{"formula": "trigonal Cd3MgSe4", "sg": "P3m1", "case": "neutral Cd vacancy defect (VCd) (site 2 of 3), 32 atoms/cell", "xc": "DD-RSH-CAM", "remark": "doubtful: the moment doesn't fit the electron count, so bands are partly filled on this k-mesh", "calculated widest gap near the Fermi level [eV]": 1.738, "calculated gap between filled and empty levels [eV]": 0.000, "net spin moment of the cell [μB]": 1, "largest spin moment on one atom [μB]": 0.451}
{"formula": "tetragonal MoW5 (110) surface", "sg": "P4/mmm", "case": "slab thickness = 6.7 Å", "xc": "HSE06", "remark": "doubtful: it includes the strain energy of another functional's geometry", "surface energy [J/m²]": 3.8}
{"formula": "monoclinic Ga5BAs6", "sg": "Cm", "case": "neutral Li at an interstitial site (Li_i), 72 atoms/cell", "xc": "SCAN+rVV10", "calculated widest gap near the Fermi level [eV]": 0.428, "calculated gap between filled and empty levels [eV]": 0.000}
{"formula": "monoclinic Cu5CoTi6 (001) surface", "sg": "C2/m", "case": "slab thickness = 6.3 Å", "xc": "EAM (force field)", "surface energy [J/m²]": 1.6}
{"formula": "monoclinic NbHf2TiC4", "sg": "P2/m", "case": "neutral Hf vacancy defect (VHf) (site 2 of 2), vs. pure elements, 32 atoms/cell", "xc": "SCAN+rVV10", "remark": "doubtful: it includes the strain energy of another functional's geometry", "formation energy [eV]": 8.0}
{"formula": "rhombohedral PdK4As2 (0001) surface", "sg": "R-3m", "case": "slab thickness = 9.2 Å", "xc": "HSE06", "work function [eV]": 2.5}
{"formula": "Sr2TaNbO6", "sg": "P4/mmm", "case": "neutral Nb-on-Ta antisite, 40-atom cell", "xc": "PBEsol", "density of states within about 0.4 eV of the Fermi level [states/eV per atom]": 0.248}
{"formula": "PtNb2S4Se2", "sg": "C2/m", "case": "neutral Pt-on-S antisite (next to 3 Nb), 27-atom cell, from the pure elements", "xc": "rVV10", "formation energy [eV]": 1.8}